First-principles data

With SevenNet-0 (machine-learned potential), we obtain for ThOs2Si2 (I4/mmm) (+3% [001] uniaxial strain) a lowest optical phonon at the zone centre (negative if imaginary) of 53.16 cm⁻¹. Calculations on MoCrNi2 (P4/mmm) with SevenNet-0 (machine-learned potential) yield a lowest optical phonon at the zone centre (negative if imaginary) of 126.1 cm⁻¹. Calculations on AlB5N4As2 (Cm) with PET-OMAD-S (machine-learned potential) yield a lowest optical phonon at the zone centre (negative if imaginary) of 56.02 cm⁻¹. With GGA-PBE, we obtain for magnesium tin nitride (MgSnN2) (I-42d) a lowest optical phonon at the zone centre (negative if imaginary) of 160.5 cm⁻¹.